Calculated properties

r2SCAN+U gives CoF2 in P42/mnm, No. 136 a one-dimensional rms displacement of Co atoms at 0 K of 0.041 Å and a one-dimensional rms displacement of F atoms at 0 K of 0.063 Å.
DFT-r2SCAN predicts that T′-phase La2CuO4 has a one-dimensional rms displacement of La atoms at 0 K of 0.031 Å, a one-dimensional rms displacement of Cu atoms at 0 K of 0.040 Å and a one-dimensional rms displacement of O atoms at 0 K of 0.059 Å.
DFT-r2SCAN predicts that Er6Cu16Al7 in Fm-3m has a one-dimensional rms displacement of Er atoms at 0 K of 0.033 Å, a one-dimensional rms displacement of Cu atoms at 0 K of 0.044 Å and a one-dimensional rms displacement of Al atoms at 0 K of 0.050 Å.
DFT-r2SCAN predicts that Sm2(CN2)3 in C2/m, No. 12 has a one-dimensional rms displacement of Sm atoms at 0 K of 0.032 Å, a one-dimensional rms displacement of C atoms at 0 K of 0.057 Å and a one-dimensional rms displacement of N atoms at 0 K of 0.062 Å.
DFT-r2SCAN predicts that Ca2PdF6 in Cmce has a one-dimensional rms displacement of Ca atoms at 0 K of 0.047 Å, a one-dimensional rms displacement of Pd atoms at 0 K of 0.036 Å and a one-dimensional rms displacement of F atoms at 0 K of 0.062 Å.
r2SCAN+rVV10 gives BiGaAl2S6 in C2/c, No. 15 a one-dimensional rms displacement of Bi atoms at 0 K of 0.040 Å, a one-dimensional rms displacement of Ga atoms at 0 K of 0.047 Å, a one-dimensional rms displacement of Al atoms at 0 K of 0.057 Å and a one-dimensional rms displacement of S atoms at 0 K of 0.057 Å.
r2SCAN+rVV10 predicts that Ba5Bi2O2 in P4/mmm, No. 123 has a one-dimensional rms displacement of Ba atoms at 0 K of 0.044 Å, a one-dimensional rms displacement of Bi atoms at 0 K of 0.039 Å and a one-dimensional rms displacement of O atoms at 0 K of 0.070 Å.
DFT-r2SCAN gives CaHfO3 in R-3, No. 148 a one-dimensional rms displacement of Ca atoms at 0 K of 0.046 Å, a one-dimensional rms displacement of Hf atoms at 0 K of 0.028 Å and a one-dimensional rms displacement of O atoms at 0 K of 0.055 Å.
DFT-r2SCAN gives DySnGe in Cmcm, No. 63 a one-dimensional rms displacement of Dy atoms at 0 K of 0.034 Å, a one-dimensional rms displacement of Sn atoms at 0 K of 0.039 Å and a one-dimensional rms displacement of Ge atoms at 0 K of 0.043 Å.
DFT-r2SCAN gives NbV2Al in Fm-3m, No. 225 a one-dimensional rms displacement of Nb atoms at 0 K of 0.033 Å, a one-dimensional rms displacement of V atoms at 0 K of 0.041 Å and a one-dimensional rms displacement of Al atoms at 0 K of 0.048 Å.
r2SCAN+rVV10 predicts that Ca2SnTe3 in Immm, No. 71 has a one-dimensional rms displacement of Ca atoms at 0 K of 0.055 Å, a one-dimensional rms displacement of Sn atoms at 0 K of 0.048 Å and a one-dimensional rms displacement of Te atoms at 0 K of 0.041 Å.
r2SCAN+U predicts that Ba2Zn2Ga2Cr7Sn2O22 in P-3m1, No. 164 has a one-dimensional rms displacement of Ba atoms at 0 K of 0.038 Å, a one-dimensional rms displacement of Zn atoms at 0 K of 0.039 Å, a one-dimensional rms displacement of Ga atoms at 0 K of 0.035 Å, a one-dimensional rms displacement of Cr atoms at 0 K of 0.035 Å, a one-dimensional rms displacement of Sn atoms at 0 K of 0.029 Å and a one-dimensional rms displacement of O atoms at 0 K of 0.053 Å.
r2SCAN+rVV10 predicts that PbFCl-type CaHBr has a one-dimensional rms displacement of Ca atoms at 0 K of 0.053 Å, a one-dimensional rms displacement of H atoms at 0 K of 0.136 Å and a one-dimensional rms displacement of Br atoms at 0 K of 0.048 Å.
DFT-r2SCAN gives Y4Zr3O12 in P1 a one-dimensional rms displacement of Y atoms at 0 K of 0.034 Å, a one-dimensional rms displacement of Zr atoms at 0 K of 0.033 Å and a one-dimensional rms displacement of O atoms at 0 K of 0.055 Å.
r2SCAN+rVV10 gives SrYAgTe2S in Cmcm a one-dimensional rms displacement of Ag atoms at 0 K of 0.047 Å, a one-dimensional rms displacement of Sr atoms at 0 K of 0.047 Å, a one-dimensional rms displacement of Y atoms at 0 K of 0.042 Å, a one-dimensional rms displacement of Te atoms at 0 K of 0.039 Å and a one-dimensional rms displacement of S atoms at 0 K of 0.053 Å.
DFT-r2SCAN gives Cs2Li2TiO4 in P-1, No. 2 a one-dimensional rms displacement of Cs atoms at 0 K of 0.047 Å, a one-dimensional rms displacement of Li atoms at 0 K of 0.083 Å, a one-dimensional rms displacement of Ti atoms at 0 K of 0.042 Å and a one-dimensional rms displacement of O atoms at 0 K of 0.066 Å.